Computed values

## Ca₃CuAl₃ (C2/m, #12)
r2SCAN results
CIE 1976 lightness: 83
CIELAB a*: 0.00
b* value: 6
C* value in CIELAB color space: 6

## Mg₂AlSn (P2₁/m, #11)
r2SCAN results
CIE 1976 lightness: 85
CIELAB a*: -1
b* value: -5
C* value in CIELAB color space: 5

## W3Ru (Pm-3n)
r2SCAN results
CIE 1976 lightness: 83
CIELAB a*: 0.00
b* value: -1
C* value in CIELAB color space: 1

## Mo₂Fe₃Ni (P6₃/mmc, #194)
r2SCAN results
CIE 1976 lightness: 84
CIELAB a*: 0.00
b* value: 1
C* value in CIELAB color space: 1

## YRhSb₂ (P4/nmm, #129)
r2SCAN results
CIE 1976 lightness: 77
CIELAB a*: 6
b* value: 4
C* value in CIELAB color space: 7

## Co2AlGe2 (P-3m1)
r2SCAN results
CIE 1976 lightness: 74
CIELAB a*: 0.00
b* value: 5
C* value in CIELAB color space: 5

## KPt6AgB2 (P6/mmm)
r2SCAN results
CIE 1976 lightness: 82
CIELAB a*: 1
b* value: 1
C* value in CIELAB color space: 2

## ScAuGa (Pnma, #62)
r2SCAN results
CIE 1976 lightness: 74
CIELAB a*: -1
b* value: 4
C* value in CIELAB color space: 4